{"compound": "3C-carborundum", "system": "substitutional gadolinium on the carbon site (Gd_C)", "method": "HSE06 hybrid DFT", "Gd–Si nearest-neighbour bond length for charge +4 [Å]": 2.49, "Gd off-site displacement, q = +4 [Å]": 0.98, "Gd–Si nearest-neighbour bond length for charge +3 [Å]": 2.47, "Gd off-site displacement, q = +3 [Å]": 0.99, "Gd–Si nearest-neighbour bond length for charge +2 [Å]": 2.48, "Gd off-site displacement, q = +2 [Å]": 0.92}